Simulation summary

La<sub>3</sub>Pt<sub>13</sub>B<sub>2</sub> (space group P6/mmm) by DFT (r2SCAN) -> electric field gradient (EFG) V<sub>zz</sub> at boron nuclei -0.30 ×10²¹ V/m², magnitude of the B quadrupole coupling constant 0.295 MHz, B NQR frequency ν<sub>NQR</sub> (highest line) 0.147 MHz
Ca<sub>2</sub>AuGa<sub>4</sub>Al<sub>3</sub> (space group P-4m2) by DFT (r2SCAN) -> electric field gradient (EFG) V<sub>zz</sub> at gold nuclei -8.85 ×10²¹ V/m², EFG asymmetry parameter η at the Au site 0.00
YAu<sub>3</sub> (space group Pm-3n) by DFT (r2SCAN) -> electric field gradient (EFG) V<sub>zz</sub> at gold nuclei -24.6 ×10²¹ V/m², EFG asymmetry parameter η at the Au site 0.00, magnitude of the Au quadrupole coupling constant 326 MHz, Au NQR frequency ν<sub>NQR</sub> (highest line) 163 MHz
BiAuTe (space group P3m1) by r²SCAN+rVV10 -> electric field gradient (EFG) V<sub>zz</sub> at gold nuclei 0.75 ×10²¹ V/m², EFG asymmetry parameter η at the Au site 0.00